## B2Mg3O8Ti (100) (space group Pmc21)
band alignment in G0W0 (on r2SCAN's bands) results
remark: a learned potential puts a cut that couldn't be used 0.20 J/m² lower
ionisation energy by G0W0 at the most stable face: 7.52 eV
electron affinity by G0W0 at the most stable face: 2.18 eV

## MgPt15Si24 (space group P3m1)
DFT (r2SCAN) results
formation energy: -0.47 eV/atom

## beta-GeN2Sr2
DFT (r2SCAN) results
bulk modulus: 67 GPa

## GaPtSn (space group F-43m)
DFT (r2SCAN) results
volume: 20.0 Å³/atom

## InNbO3 (space group R-3), gap: HSE06, wavelength: 589, thickness: 500
an independent-particle absorption spectrum (r2SCAN, shifted to HSE06's gap) results
calculated height of the onset of absorption above the band gap: 0.67 eV
refractive index at 589 nm: 2.70
birefringence at 589 nm: 0.170

## Co3Ni8 (space group C2/m)
DFT (r2SCAN) results
shear modulus: 102 GPa
Young's modulus: 266 GPa

## Zn2TaN3 (space group Cmc21), ion: Li, by: interstitial, directions: 1
HSE06 (on a learned potential's structures, which DFT didn't relax again where its forces were small, with any size correction from that potential's own relaxations, and in HSE06's lattice) results
migration barrier for interstitial Li along the easiest path, by HSE06: 0.622 eV

## TiPdSb (space group F-43m), no spin
r2SCAN+rVV10 results
density: 7.77 g/cm³
cohesive energy: 4.59 eV/atom
states at Fermi level: 1.471 per eV per atom

## AsO4PbRb (space group Pnma)
DFT (r2SCAN) results
formation energy: -1.64 eV/atom

## CN4Th2 (space group P-3m1)
DFT (r2SCAN) results
volume: 16.4 Å³/atom

## Ca3Ni4O32S8Sr (space group C2)
DFT (PBEsol) results
bulk modulus: 62 GPa

## Ba3Sc4O9 (space group R-3m), interstitial Na
the study of a defect (r2SCAN, against HSE06's band edges, with one trapped carrier's self-interaction removed) results
defect's formation energy in mid-gap, under the growth that favours it: 1.61 eV
interstitial's formation energy in mid-gap, from its element: 1.61 eV

## Cu2Ga3Y (space group C2/m)
r2SCAN+rVV10 results
shear modulus: 55 GPa
Young's modulus: 142 GPa

## O16P3Sb4Se (021) (space group Cm)
r2SCAN+rVV10 results
remark: perhaps lowered by a distortion
surface energy: 0.55 J/m2

## Au3Sb4Y3 (space group I-43d)
r2SCAN+rVV10 results
net magnetic moment: 0.00 μB/atom

## orthorhombic magnesium germanium nitride (100) (space group Pna21)
the study of adsorption in HSE06 (starting from r2SCAN's structures) results
adsorption energy of O by HSE06: 1.45 eV
adsorption energy of S by HSE06: -0.50 eV
adsorption energy of O less that of S by HSE06: 1.95 eV

## Cs2WO4 (space group Pnma)
r2SCAN+rVV10 results
density: 5.40 g/cm³
energy above competing phases: -115 meV/atom
cohesive energy: 5.45 eV/atom

## Ir3Si5 (space group P21/c)
hybrid DFT (HSE06) results
volume: 14.6 Å³/atom

## BeGd2O5Sr (space group Pna21)
hybrid DFT (HSE06) results
calculated band gap: 5.56 eV

## B3NiW3 (130) (space group Cmcm)
DFT (r2SCAN) results
remark: on (130), O next to W, H to Ni and W
barrier to splitting adsorbed H2O in r2SCAN: 0.67 eV
energy of H2O's fragments side by side in r2SCAN: -1.27 eV
transition-state energy for splitting H2O in r2SCAN: -0.181 eV

## CdZn2Te3 (space group Cc)
r2SCAN+rVV10 results
volume: 30.1 Å³/atom

## Ca2MgMoO6 (space group P21/c)
hybrid DFT (HSE06) results
calculated least direct gap: 4.03 eV
calculated band gap with spin-orbit coupling: 3.93 eV

## Au10SrZn2 (space group Fmmm)
DFT (r2SCAN) results
bulk modulus: 106 GPa

## Ba2MoO4 (001) (space group I4/mmm)
DFT (r2SCAN) results
work function: 1.05 eV